Calculated properties

A Zn atom (bonded to 4 O; 2.90 Å from the defect) at interstitial H (charge -1; as a hydroxyl; nearest metals Ga at 2.5 Å, Ga at 2.6 Å, Zn at 2.6 Å, Ga at 2.8 Å and Zn at 2.9 Å) in amorphous InGaZnO4 quenched at 270 K/ps was studied in HSE06 on r²SCAN geometries (remark: such values missed their lab check; a learned potential made the glass; it may ionize in a larger cell; metals trap two of the electrons, and in HSE06 such forms are almost never as stable as charge +1), where its quadrupole coupling C_Q of ⁶⁷Zn equals 23.7 MHz.

the gas-phase reaction SiCl3N(C(CH3)(NCH3))(CH3) → CH3NC(CH3)NCH2 + SiHCl3 was studied in transition-state theory on r²SCAN-D4//PBE0-D3(BJ) with Lindemann falloff (remark: the same calculation in ωB97M-V missed its lab check on main-group rates), where its log10 of the rate constant in s⁻¹ (300 °C, in 100 Pa of N2) equals -8.9.